Calculated properties

compound	space group	system	method	result
Cl4KTl	I41/a	biaxially strained by +4.5% in the (100) plane	GW (G0W0@PBE)	theoretical minimum direct band gap 4.940 eV
RhC4N2H4Br2	Cmmm	-	HSE	net magnetic moment μ 0.08 Bohr magnetons per atom